Simulation summary

1. open-framework Si (Si24) (Cmcm): SCC-DFTB (tight binding) hole effective mass (harmonic mean over directions) 0.385 m_e [measured: Si (Fd-3m): hole mass = 0.52 m_e]
2. hexagonal In2GaAlO6 (P-6m2): vdW-DF-C09 hole effective mass (harmonic mean over directions) 1.711 m_e